Q: What does DFT (r2SCAN) give for orthorhombic YGe2 (space group Cmmm, No. 65) (remark: without LO-TO splitting)?
A: The ω_max(Γ) is 241 cm-1.